DFT results

r2SCAN+rVV10 predicts that the reaction Si-CH3 + HF → Si-F + CH4 of one molecule with one Si-CH3 bond in hydrogenated amorphous silicon carbide (SiC:H) with 42% H (modelled as Si40C44H60) (at one 1.88 Å bond picked as typical, with the attacked Si bonded to 1 H and 3 C, and the leaving C to 3 H and 1 Si at angles of 109°, 111° and 115° to the bond, with the molecule beside it, before it reacts) (remark: the glass is a bond-switching model) has a Bader charge of the attacked Si of 2.74 e, a Bader charge of the leaving C of -0.76 e, a Bader charge of the molecule's F of -0.80 e and a Bader charge of the transferred H of 0.70 e.
scalar-relativistic Hartree-Fock predicts that an isolated neutral Be–Ca atom pair (lowest-energy electronic solution found, vs. two non-interacting atoms) (remark: not checked against measurements) has an interaction energy (0.7 Å apart) of 104.1 eV, an interaction energy (0.8 Å apart) of 68.77 eV, an interaction energy (0.9 Å apart) of 45.30 eV, an interaction energy (1 Å apart) of 30.29 eV, an interaction energy (1.1 Å apart) of 20.86 eV and an interaction energy (1.2 Å apart) of 14.90 eV.
LDA on r2SCAN+rVV10 geometries gives Y_Ga at the 180° (21$\bar{3}$0) domain wall in wurtzite GaN (IDB* wall with one kink per 2.5 unit cells, moving by kink propagation, q = 0, wall area per defect 87 Å²) (remark: not checked against measurements) a binding energy to the wall (positive if they attract) of 0.177 eV and a size of its energy difference between the two domains of 0.000 eV.
r2SCAN+rVV10 gives the reaction HCOOH → CHO2* + H* (by C-H scission) on clean copper (111) surface (0.88 nm² supercell) (remark: not checked against measurements) a reaction energy (from the separated reactants to the adsorbed products) of -0.38 eV.
CCSD(T)//ωB97X-D3(BJ) gives the gas-phase dissociative ionization e⁻ + NbOCl2 → NbOCl⁺ + Cl + 2 e⁻ (remark: not checked against measurements; some of this molecule's thresholds have a large triples correction) a thermochemical threshold energy at 0 K of 12.74 eV.
HSE06 ΔSCF on r2SCAN geometries predicts that an O atom (neighbours Ga at 1.85 Å (which has 3 O), In at 2.07 Å (6 O), In at 2.08 Å (5 O); 2.69 Å from the defect) at an O vacancy holding one H (charge +1; as H on metal; the missing O was bonded to 2 Ga and 1 Zn; nearest metals Ga at 1.8 Å, Zn at 2.0 Å, Ga at 2.8 Å, In at 2.9 Å and In at 3.4 Å) in am-InGaZnO$_{4}$ (remark: not checked against measurements; a learned potential made the glass; includes a lasting rearrangement of the glass; without the cell's charged background, about 0.2 eV higher per unit of positive charge) has a core-level O 1s binding-energy shift (relative to its element's mean in the defect-free film) of 0.20 eV.
LDA on r2SCAN+rVV10 geometries gives a free-standing (100) slab of cubic (Fm-3m) ZrO$_{2}$ with 5 cation layers (bare slab, symmetry preserved) (remark: not checked against measurements) an energy of the crystal that it was cut from relative to the bulk monoclinic (P21/c) phase of 94.9 meV per cation.
transition-state theory with Eckart tunneling on ωB97M-V//ωB97X-D3(BJ) predicts that the gas-phase silylation Ru(EtCp)(dmpd) + SiH4 → Ru(EtCp)(SiH3) + Hdmpd (Hdmpd: 2,4-dimethyl-1,3-pentadiene, dmpd: 2,4-dimethylpentadienyl) (remark: not checked against measurements; in ωB97M-V at 300 °C it's limited by the products' separation, so only an upper bound) has a log10 of the rate constant in cm³ molecule⁻¹ s⁻¹ (100 °C, high-pressure limit) of -35.1, a log10 of the rate constant in cm³ molecule⁻¹ s⁻¹ (200 °C, high-pressure limit) of -28.7, a log10 of the rate constant in cm³ molecule⁻¹ s⁻¹ (300 °C, high-pressure limit) of -24.6 and a log10 of the rate constant in cm³ molecule⁻¹ s⁻¹ (400 °C, high-pressure limit) of -21.6.
one-shot HSE06 on r2SCAN+rVV10 orbitals and geometries gives an unsupported (111) nanosheet comprising 5 cationic layers of orthorhombic Pca21-HfO$_{2}$ (polarization along c, NH$_{3}$ adsorbed on both sides, 1 per side per 45 Å² surface cell) (remark: not checked against measurements; includes the effect of the field from its faces' net charge) an excess energy per surface area (mean of both faces, relative to the crystal and free NH3 at 0 K) of 0.921 J/m², an energy relative to the bulk monoclinic (P21/c) phase and free NH3 at 0 K of 330.2 meV per cation and an energy change from the bare film (per NH3 taken up, negative if favorable) of -1.221 eV.
HSE06-D3(BJ)//r2SCAN+rVV10 predicts that the reaction Al(OCH3)2* + F* + Si(CH3)3(OCH3)(g) → Al(OCH3)3* + SiF(CH3)3(g) at a top Al atom (originally bonded to 2 O and 2 F) on a-Al$_{2}$O$_{3}$ surface, F surface density 7.2 nm⁻² (1.11 nm² surface cell) (remark: not checked against measurements; a state may be metastable; one patch of a glass that a learned potential made; the surface is metastable, as it has a lower form) has a reaction energy of the ligand's uptake of 0.36 eV.
r2SCAN+rVV10 gives O/β-Si$_{3}$N$_{4}$(0001) (6.0 OH nm⁻², 6.0 NH nm⁻²) (0.67 adsorbates per nm²) (remark: not checked against measurements; the surface is metastable, as it has a lower form; a bond of the surface opens) an adsorption energy (negative if bound) of -2.40 eV and an adsorption energy (against half a free O2 molecule) of 0.43 eV.
r²SCAN gives AlN [#186] (hexagonal wurtzite, uniaxial [0001] tension superimposed on a constant hydrostatic tensile preload of 2 GPa, other stresses relaxed, stress and strain zeroed after preloading) a lowest phonon frequency (over a small supercell's wavevectors without the translations, negative if imaginary, at 15% tensile strain) of 4.66 THz.
TASK gives defect complex of an oxygen vacancy and an added nitrogen atom near the a-SiO$_{2}$/a-InGaZnO$_{4}$ heterointerface (model 2) (a-InGaZnO$_{4}$ side of interface 1, d = 2.3 Å) (remark: one site in one model; a metastable level in HSE06; the glass itself may hold the carrier; the same calculation in HSE06 missed its lab check) a transition level above valence band of amorphous InGaZnO4 (0/-1) of 0.89 eV.
r2SCAN+rVV10 gives a free-standing (112) film of 6 cation layers cut from anatase (I41/amd) TiO2 (with 1 × (O replaced by NH) on each face per 29 Å² cell) (remark: not checked against measurements) a surface energy (mean of both faces, relative to the crystal and free NH3 and H2O at 0 K) of 1.78 J/m² and an energy change from the bare film (per O replaced by NH, taking up NH3 and giving off H2O, negative if favorable) of 1.098 eV.
transition-state theory on optB88-vdW//r2SCAN+rVV10 gives the reaction Ru(tmm)(CO)3 → Ru(tmm)(CO)2* + CO (Ru(tmm)(CO)3 = tricarbonyl(trimethylenemethane)ruthenium) on wurtzite-type CoO(0001) surface with a bridging OH coverage of 5.7 nm⁻² (model of the native oxide of Co) (1.40 nm² supercell, gas pressure 10 Pa) (remark: r2SCAN+rVV10 missed its lab check on sticking probabilities; a lower path may exist; this method nearly closes the oxide's gap) a log10 of the rate constant of the reaction from the adsorbed state in s⁻¹ (250 °C) of 0.4.
r²SCAN predicts that Zn-Hf co-doped wurtzite AlN with 8.33% Zn and 8.33% Hf on the cation sites ((0001) film, ε$_{xx}$ = ε$_{yy}$ = +3%, single SQS cell (Al$_{40}$Zn$_{4}$Hf$_{4}$N$_{48}$)) (remark: not checked against measurements) has a longitudinal sound speed along c at open circuit of 8.40 km/s.
r2SCAN+rVV10 gives the reaction [C2H3O2]* + HfCpCl3 → Cl* + [C2H3O2]Hf(C5H5)Cl2 (HfCpCl3 = trichloro(cyclopentadienyl)hafnium) at a full inhibitor layer of acetic acid (bound by AcOH + OH* → C2H3O2* + H2O; 3.4 per nm²) on amorphous SiO$_{2}$ surface with an OH density of 4.1 nm⁻² (1.45 nm² supercell) (remark: an unconfirmed saddle; one patch of a glass that a learned potential made; the slab has a lower form) a Bader charge of the reacting Si atom at the transition state of 3.29 e, a Bader charge of the reacting O atom at the transition state of -1.40 e, a Bader charge of the reacting Hf atom at the transition state of 2.40 e and a Bader charge of the reacting Cl atom at the transition state of -0.67 e.
HSE06 on r2SCAN geometries predicts that an O atom (bonded to 2 In and 2 Zn; 3.02 Å from the defect) at an O vacancy (charge 0; the missing O was bonded to 2 In and 2 Zn; nearest metals In at 1.7 Å, Zn at 2.3 Å, In at 2.5 Å, Zn at 2.6 Å and Zn at 3.1 Å) in amorphous In-Zn oxide (In:Zn = 1:3) (remark: such values missed their lab check; a learned potential made the glass; it may ionize in a larger cell; includes a lasting rearrangement of the glass) has a quadrupole coupling C_Q of ¹⁷O of 1.82 MHz.
LAK on r2SCAN geometries predicts that SnO$_{2}$ (space group P42/mnm) with 1.56% of the O atoms replaced by H (8.6×10²⁰ cm⁻³) (non-SOC calculation, ordered array of neutral impurities, host at its undoped r2SCAN lattice constants) (remark: not checked against measurements) has a Fermi level above the conduction band edge (undoped host with as many electrons in jellium) of 1.076 eV.
a collision-limit estimate on ωB97M(2)//PBE0-D3(BJ) predicts that the gas-phase reaction SnMe3(OPh) → SnMe3 + OPh (remark: not checked against measurements) has a log10 of an upper bound on the high-pressure rate constant in s⁻¹ (200 °C) of -14.0, a log10 of an upper bound on the high-pressure rate constant in s⁻¹ (300 °C) of -8.3 and a log10 of an upper bound on the high-pressure rate constant in s⁻¹ (400 °C) of -4.2.
PBEsol (partly with r2SCAN force constants) + T-matrix and Boltzmann transport gives Mo on B's site in zinc-blende BP [F-43m] (charge +1, 2 unpaired electrons, no free-carrier scattering) (remark: the same calculation in r2SCAN missed its lab check on dopants that give free carriers; leaves out scattering by the defect's spin or reorientation; from a small supercell, whose images affect the defect strongly) a lattice thermal conductivity at 300 K (1e17 defects/cm³) of 489 W/(m K), a lattice thermal conductivity at 300 K (1e18 defects/cm³) of 455 W/(m K), a lattice thermal conductivity at 300 K (1e19 defects/cm³) of 319 W/(m K) and a lattice thermal conductivity at 300 K (1e20 defects/cm³) of 125 W/(m K).
HSE predicts that substitutional Sb on the Ga site in freestanding GaS monolayer (remark: such values missed their lab check) has a transition level above valence band (0/-1) of 2.62 eV, a transition level below conduction band (0/-1) of 0.61 eV, a transition level relative to the vacuum level (0/-1) of -4.15 eV, a transition level above valence band (-1/-2) of 3.37 eV, a transition level below conduction band (-1/-2) of -0.13 eV and a transition level relative to the vacuum level (-1/-2) of -3.40 eV.
rev-vdW-DF2 on r2SCAN+rVV10 geometries predicts that one Y atom on free-standing monolayer 1T-PtSe2 with one Pt vacancy (remark: the same calculation in r2SCAN+rVV10 missed its lab check; the atom pulls one of the sheet's from its place; a much deeper state that heals the lattice may be missing; a lower state that displaces an atom of the sheet isn't counted) has a binding energy (at its deepest site, against the free atom, positive if bound) of 8.57 eV and an energy relative to an adatom on the pristine sheet (at its deepest site) of -4.29 eV.
transition-state theory on rev-vdW-DF2//r2SCAN+rVV10 predicts that the reaction Ru(PhEt)(Et-chd) → Ru(PhEt)* + Et-chd* (Ru(PhEt)(Et-chd) = (1-ethyl-1,4-cyclohexadiene)(ethylbenzene)ruthenium) at a full inhibitor layer of (dimethylamino)trimethylsilane (bound by SiMe3(NMe2) → SiC5H14N* + ½ H2; 1.9 per nm²), less one molecule per cell, on clean ruthenium (0001) surface (1.57 nm² supercell, gas pressure 10 Pa) (remark: not checked against measurements; a by-product's leaving isn't counted; from a constrained structure, not a true saddle; the inhibitors move aside, over an unknown barrier; the product can fall back, so it assumes a further step that takes 1 s; with estimated vibrations) has a log10 of the net rate per site in s⁻¹, ignoring competing reactions (150 °C) of -0.1, a log10 of the net rate per site in s⁻¹, ignoring competing reactions (250 °C) of -1.4 and a log10 of the net rate per site in s⁻¹, ignoring competing reactions (350 °C) of -3.5.
rev-vdW-DF2 predicts that Mo(acac)2 adsorbed on Mo(321) (acac: acetylacetonate) has a longest Mo-O bond length within the adsorbate of 2.12 Å and a longest C-O bond length within the adsorbate of 1.45 Å.
HSE predicts that the $\mathrm{F_{i}}$–$\mathrm{V_{Ga}}$ center in hexagonal GaN (spin-3/2 defect with charge +1 in a roughly C_3v configuration) (remark: a state with opposed spins is lower; the ground state is unsure) has a net spin on all the F atoms of 0.07 electrons, a net spin on all the Ga atoms of -0.02 electrons and a net spin on all the N atoms of 2.96 electrons.
r2SCAN+rVV10 predicts that dimethylbis(methylcyclopentadienyl)hafnium adsorbed on amorphous Ta$_{2}$O$_{5}$ surface with an OH density of 4.7 nm⁻² (1.27 nm² supercell) (remark: one patch of a glass that a learned potential made; the slab has a lower form) has a shortest distance from the molecule's C to the surface's Ta of 2.66 Å and a net Bader charge of the adsorbed molecule of 0.14 e.
LDA gives wurtzite GaN with Mg on 25% of the cation sites and Hf on 25% of the cation sites (stress-free, one quasi-random Ga24Mg12Hf12N48 cell, uniform polarization reversal through the layered hexagonal structure) (remark: not checked against measurements) a switching barrier of 100.9 meV per formula unit, an energy of the reversed state relative to the start, with the dopants left in place of -3.1 meV per formula unit and a spontaneous polarization (half the charge switched along c) of 110.7 μC/cm².
r2SCAN+rVV10 gives SiMe3Cl adsorbed on Ir(111), with a quarter layer of O in fcc hollows (2×2) (molecular adsorption, coverage 0.98 nm⁻²) (remark: at best metastable, as a reacted form is lower in r2SCAN+rVV10) a deformation energy of the surface of 0.05 eV, a deformation energy of the adsorbate of 0.11 eV, an interaction energy of the deformed adsorbate and surface of -1.08 eV and a nonlocal dispersion term of the adsorption energy of -0.52 eV.
rev-vdW-DF2 on r2SCAN+rVV10 geometries predicts that the reaction Si-O + NH3 → Si-NH2 + H-O of one molecule with one Si-O bond in amorphous Si$_{36}$O$_{75}$H$_{6}$ cell representing SiO$_{2}$ with one OH per six silicon atoms (search over bonds of this kind, lowest result) (remark: barely checked against measurements; the glass is a bond-switching model; probably about 0.2 eV too low, to judge by coupled cluster on molecules) has a transition-state energy (relative to the free gas and the empty glass) of 0.30 eV.
r2SCAN+rVV10 predicts that a short-circuited W(110)/Hf$_{0.5}$Zr$_{0.5}$O$_{2}$(001)/W(110) capacitor with a polar Pca2_1 film (8 cation planes thick, ordered alloy, bcc W strained to fit the film, abrupt single-domain model, polarization counted from cubic fluorite, with 1/2 H added for each outermost cation at its top interface, polarized toward the top interface, planes counted from the interface that the polarization points away from) (remark: not checked against measurements) has a mean cation Bader charge in cation plane 1 of 2.45 e, a mean cation Bader charge in cation plane 2 of 2.67 e, a mean cation Bader charge in cation plane 3 of 2.67 e, a mean cation Bader charge in cation plane 4 of 2.67 e, a mean cation Bader charge in cation plane 5 of 2.67 e and a mean cation Bader charge in cation plane 6 of 2.67 e.
scalar-relativistic MP2 gives an isolated neutral B–Rh atom pair (lowest-energy electronic solution found, vs. two non-interacting atoms) (remark: not checked against measurements) an interaction energy (0.9 Å apart) of 48.37 eV, an interaction energy (1 Å apart) of 24.74 eV, an interaction energy (1.1 Å apart) of 11.04 eV, an interaction energy (1.2 Å apart) of 3.006 eV, an interaction energy (1.3 Å apart) of -1.752 eV and an interaction energy (1.4 Å apart) of -4.543 eV.